Calculated properties

cubic Ir in Fm-3m, freestanding 1.78 nm thick membrane with (111) surface orientation, made, 8-layer slab | r2SCAN meta-GGA | relaxed interlayer spacing (layers 1 and 2 from the top) 2.173 Å | relaxed interlayer spacing (layers 2 and 3 from the top) 2.210 Å | relaxed interlayer spacing (layers 3 and 4 from the top) 2.236 Å
cubic CoSi2 in Fm-3m, freestanding 0.75 nm thick membrane with (110) surface orientation, made, 4-layer slab | r2SCAN meta-GGA | relaxed interlayer spacing (layers 1 and 2 from the top) 1.836 Å | relaxed interlayer spacing (layers 2 and 3 from the top) 1.908 Å | relaxed interlayer spacing (layers 3 and 4 from the top) 1.836 Å